Computed values

According to r2SCAN ΔSCF on r2SCAN+rVV10 geometries, a surface Hf atom (bonded to 6 O, and to O of the adsorbate; 1.8 Å below the adsorbate-free surface's top heavy atom) beside the adsorbed product of the step O-SiH2(NHtBu)* + H2O → O-SiH2(OH)* + tBuNH2 (earlier: SiH2(NHtBu)2 binds at O-H and loses NHtBu as tBuNH2) on (-111)-oriented monoclinic HfO2 after surface hydroxylation (2.3 × 10¹⁴ terminal and 2.3 × 10¹⁴ bridging OH groups/cm²) (coverage 0.76 per nm²) (remark: its lab check passed, but had no case like this; the product may have lower forms; less sure for a transition metal in a compound) has a Hf 4f7/2 binding energy shift relative to the substrate peak of 0.17 eV, an initial-state Hf 4f7/2 chemical shift referenced to the substrate signal of 0.04 eV and a final-state contribution to the Hf 4f7/2 core-level shift relative to the substrate peak of 0.13 eV.